* cubic BiI (#216): PET-OMat-S (machine-learned potential) (remark: doubtful: it includes the strain energy of another functional's geometry) energy relative to the C2/m (form 1) phase 850.6 meV atom⁻¹